{"compound": "tetragonal Ba4GeP", "space_group": "No. 123", "system": "carbon-for-phosphorus substitution, substituted fraction x = 1/4", "method": "AM05", "density of states within about 0.4 eV of the Fermi level [states/eV per atom]": 0.566}